crystal	space group	case	method	remark	result
Tl2BiSbTe4	P2/m	-	r2SCAN+rVV10	-	volume 34 Å³/atom
ZrNbN	P4/nmm	-	r2SCAN meta-GGA	-	volume 14 Å³/atom
Rb2Pb2Te3	C2/c	-	r2SCAN+rVV10	-	elongation of the equilibrium shape 1.04; flatness of the equilibrium shape 1.039; share of the equilibrium shape on its main form of face 20 %; mean surface energy of the equilibrium shape 0.28 J/m²; formation energy of a 5 nm particle -0.714 eV per atom; sphericity of the equilibrium shape 0.95
Co3Ta4Se12	P-1	-	r2SCAN+rVV10	the magnetic order is undecided	largest atomic moment 1.14 μB; magnetisation 0.03 T
Cu4Ge	I4/m	wavelength: 633, thickness: 10	r2SCAN, from the optical spectrum	-	plasma energy of the free electrons 7.25 eV
CaBi2S2F4	I4/mmm	-	r2SCAN meta-GGA	-	volume 16 Å³/atom
chalcopyrite lithium indium telluride	-	-	r2SCAN+rVV10	-	shear modulus 12 GPa; Young's modulus 30 GPa
ScHfTaO6	P321	(10-10)-oriented surface	r2SCAN meta-GGA	-	ionization energy 7.6 eV
Ag2Ga2SeS3	C2	Ag antisite on the Ga site (Ag_Ga)	r2SCAN, against HSE06's band edges	-	defect's donor level, below the conduction-band bottom 1.74 eV; defect's deepest level, from the nearer band edge 0.74 eV
Fe47GaGe16	I4/mmm	-	r2SCAN meta-GGA	-	density 8.09 g/cm³; energy above competing phases 13 meV/atom; cohesive energy 4.50 eV/atom; states at Fermi level 0.41 per eV per atom
Sc2OsAl	P4/mmm	-	r2SCAN+rVV10	-	shear modulus 74 GPa; Young's modulus 184 GPa
Ho4Ni10Ga21	C2/m	-	r2SCAN meta-GGA	-	density 8.59 g/cm³; energy above competing phases 6 meV/atom; states at Fermi level 0.28 per eV per atom